Simulation summary

* TiNbSnN (space group P-6m2): r2SCAN meta-GGA mean Bader basin volume (Ti) 9.8 Å³, mean Bader basin volume (Nb) 14.5 Å³, mean Bader basin volume (Sn) 24.6 Å³, mean Bader basin volume (N) 11.1 Å³
* KFePO4 (space group P21/c, monoclinic): r²SCAN+U mean Bader basin volume (K) 20.2 Å³, mean Bader basin volume (Fe) 12.5 Å³, mean Bader basin volume (P) 2.8 Å³, mean Bader basin volume (O) 16.8 Å³
* Ca6PtAg5 (space group Cmmm): r2SCAN meta-GGA mean Bader basin volume (Ca) 14.6 Å³, mean Bader basin volume (Pt) 36.7 Å³, mean Bader basin volume (Ag) 33.1 Å³
* Ba2InGa7 (space group P-4m2, tetragonal): r2SCAN meta-GGA mean Bader basin volume (Ba) 26.5 Å³, mean Bader basin volume (In) 24.9 Å³, mean Bader basin volume (Ga) 22.1 Å³
* CsAg2CrCl8 (space group P-1, triclinic): r²SCAN+U+rVV10 mean Bader basin volume (Cs) 38.0 Å³, mean Bader basin volume (Ag) 18.1 Å³, mean Bader basin volume (Cr) 9.0 Å³, mean Bader basin volume (Cl) 29.0 Å³
* C11H14BrNO3 (space group P21, monoclinic): r²SCAN+rVV10 mean Bader basin volume (C) 8.3 Å³, mean Bader basin volume (H) 6.4 Å³, mean Bader basin volume (O) 14.1 Å³, mean Bader basin volume (N) 23.4 Å³, mean Bader basin volume (Br) 37.8 Å³
* Y6Ge3TeS2 (space group C2/m): r²SCAN+rVV10 mean Bader basin volume (Y) 16.1 Å³, mean Bader basin volume (Ge) 34.1 Å³, mean Bader basin volume (Te) 37.8 Å³, mean Bader basin volume (S) 30.4 Å³
* C21H18O (space group P-1, triclinic): r²SCAN+rVV10 mean Bader basin volume (C) 10.5 Å³, mean Bader basin volume (H) 6.4 Å³, mean Bader basin volume (O) 18.1 Å³